Calculated properties

According to r2SCAN+rVV10, the etch step (*Ge)2(*SiCl)GeCl + HCl(g) → (*Ge)2GeCl2 + *SiHCl (HCl breaking the Ge-Si dimer bond) on chlorine-passivated Si0.5Ge0.5(100)-2×1 surface with a single Cl bonded to every dimer atom (initial coordination shell of Ge: Cl at 2.16 Å, two Ge at 2.44 and 2.45 Å, Si at 2.47 Å, rupture of the 2.47 Å bond, supercell area 1.22 nm²) (remark: not checked against measurements; one random arrangement of the alloy) has an E_ads = E(surface + reactant) − E(surface) − E(reactant) of -0.17 eV and a reaction energy from separated reactants to product of 0.08 eV.